formula & symmetry & system & method & volume [Å³/atom] \\
\hline
CuPt-ordered Ga2AsSb & R3m & -2.25% biaxial strain in the (0001) plane & PET-OMat-S (machine-learned potential) & 26.0 \\